First-principles data

ωB97M-V//r2SCAN+rVV10 with a CCSD(T) cluster correction gives the etch step (*Si)SiBr3 + HF(g) + H2O(g) → *SiH + H2O(g) + SiBr3F(g) (HF breaking the last Si-Si back bond, with H2O as the proton's relay) on Si(111), with one H on each top Si atom (1.15 nm² cell) (remark: r2SCAN+rVV10 missed its lab check on barriers; a higher saddle may lie on the way; the saddle covers only a later part of the step; the saddle covers only part of the step) an E_TS − E_products(ads) of 2.94 eV.